compound, symmetry, functional, result
CuMgV2O7, P2/c, r²SCAN+U, average volume per atom 12.3 Å^3/atom
BiMg₂O₆P, "Pnma, No. 62", "r²SCAN, of the electrons alone, at long wavelengths", birefringence δ 0.132; refr. index 1.820